When an O vacancy in pyrope garnet Mg3Al2Si3O12 is calculated with r2SCAN with HSE06 band edges (remark: further charges may be stable), the 0–0 transition energy for hole capture starting from charge state 0 is 3.65 eV, the relaxation energy for hole capture in charge state 0 is 1.84 eV, the average vibrational quantum for hole capture by a center of charge 0 is 70 meV, the HR factor S, lower limit (h⁺ capture, charge state 0) is 26.2, the classical barrier height Eb for nonradiative h⁺ capture at q = 0 is 0.44 eV and the PL band maximum ħω_max for radiative capture of a VBM hole in charge state 0 is 1.81 eV.